B3LYP-D4/C-PCM run on reaction intermediate for cleavage of the Ge–Se bond in GeH2(OH)-SeGeH3 (GeSe cluster model) by HF in aqueous solution, 3 further explicit waters, etchant at 1 mol/L, associative path; at this point: adduct finished: Ge-Se distance (bond to the leaving group) = 2.590 Å, Ge-F distance (new bond) = 1.980 Å, angle between the new bond and the bond to the leaving group = 176 degrees
G0W0@r2SCAN + r2SCAN relaxation energies run on beta-silicon nitride (P63/m, No. 176), Y_Si (remark: the carriers may be the host's own; a charge may not be stable; an unsure finite-size correction; less sure for a partly filled d or f shell; the host's gap may be too narrow; not converged with the cell's size; not checked against measurements) finished: transition level above valence band (-1/-3) = 6.20 eV
ωB97M-V/SMD//B3LYP-D4 run on the first transition state in the aqueous cleavage of the Si-O bond of Si(OH)2F-OSiH3 (a cluster model of SiO2) by F⁻, no further explicit waters, etchant at 1 mol/L, associative path; at this point: Si-F forms finished: Si-O Wiberg bond order (bond to the leaving group) = 0.72, intrinsic atomic orbital charge on the central Si = 2.00 e, intrinsic atomic orbital charge on the leaving O = -1.02 e, Si-F Wiberg bond order (forming bond) = 0.08
r2SCAN on r2SCAN+rVV10 geometries run on bare (111)-oriented copper surface, N atom (bonded to 2 C and Ti; N-C 1.45 to 1.46 Å, N-Ti 1.91 Å) of intact adsorbed Ti(NMe2)4, 0.67 nm⁻² coverage finished: Bader charge of N (ground state) = -1.24 e, Bader charge of N (with the core hole, counting its charge) = -1.19 e, adsorbate's gain of Bader electrons with the core hole (which overstates the charge transfer) = 0.58
r2SCAN-D4//ωB97X-D3(BJ) run on the gas-phase reaction Ru(C2H5)Cp(CO)2 + Si(OH)(NH2)3 → Ru(OSi(NH2)3)Cp(CO)2 + C2H6, second reactant: a molecular model of a silanol on nitride; surface modeled: silicon nitride (remark: not checked against measurements; another of the model's groups binds in the highest saddle, which may lie too low) finished: activation enthalpy at 298 K (from separated reactants, singlet path) = 128.0 kJ/mol
r²SCAN run on alpha-alumina, La_Al–Ca_Al, energetically preferred configuration in each charge state (remark: the supercell may bias an open shell's anisotropy; not checked against measurements) finished: lowest principal value of the elastic dipole (positive if it expands the crystal) (charge 0) = 29.8 eV, middle principal value of the elastic dipole (positive if it expands the crystal) (charge 0) = 51.2 eV, highest principal value of the elastic dipole (positive if it expands the crystal) (charge 0) = 56.8 eV
DLPNO-CCSD(T)/CBS//B3LYP-D4 plus ωB97M-V/SMD solvation run on oxidation of the Si–Si bond in the silicon cluster model SiH2(SiH3)-SiH3 by HO2⁻ in aqueous solution, multistep oxidation pathway, [etchant] = 1 M, without additional explicit water (remark: this method missed its lab check; no saddle was found, so a constrained structure stands in for it; with so few waters the separated reactants lie too high, so the etchant seems too reactive) finished: Gibbs energy of the first transition state relative to the separated reactants (Si-O forms, 25 °C) = 31.1 kJ/mol
ωB97M-V/SMD//B3LYP-D4 with 12 explicit outer waters run on aqueous-phase [Cu(C6H18N4)]+, roughly tetrahedral, singlet, ligand bound by 4 amine N; ligand, in any protonation state: triethylenetetramine finished: total intrinsic atomic orbital charge on the outer waters = -0.04 e
RPBE//r2SCAN+rVV10 run on clean InN(10-10) surface, reaction SiH4(g) → SiH3* + H* (dissociative adsorption; SiH3 goes to the In atom and H to the N atom) at two top atoms that face each other across a trough (bare In and bare N), lateral cell area of 1.61 nm² (remark: r2SCAN+rVV10 missed its lab check on barriers; a lower path may exist; other bonds change too; the product isn't quite the equation's) finished: reverse barrier = 0.99 eV
r²SCAN run on In-Zn-O in the amorphous phase (In:Zn at. ratio 1:2), O atom (bonded to 2 In and 2 Zn at 1.93 to 2.30 Å) (the higher in coupling of 2 such), defect-free, melt-quenched sample 4 (remark: such values missed their lab check; a learned potential made the glass) finished: quadrupole coupling C_Q of ¹⁷O = 3.42 MHz, field-gradient asymmetry η = 0.44
RPBE run on B solute at the CSL-matched Rh(111)‖Ti(0001) interface, area per solute 1.00 nm², surface cell ratio 16:13, relative rotation 13.9°, residual Ti strain 1.6% / 1.6% (remark: not checked against measurements; an idealized interface, with no sites tried inside the Ti; a lower structure may exist) finished: segregation energy from an interstitial site in bulk Rh (negative if bound) (most stable site) = -0.21 eV
LDA run on anatase TiO2 with 4 P for Ti and 1 Ti vacancy in 16 formula units, lowest arrangement found, stress-free, space group P1, the ideal anatase cell's axes a ≤ b (remark: not checked against measurements; includes local shifts around the defects) finished: mean polar displacement of Ti along a = 0.013 Å, mean polar displacement of Ti along b = 0.120 Å, mean polar displacement of Ti along c = 0.084 Å, ionic polarization from formal charges = 38.4 μC/cm²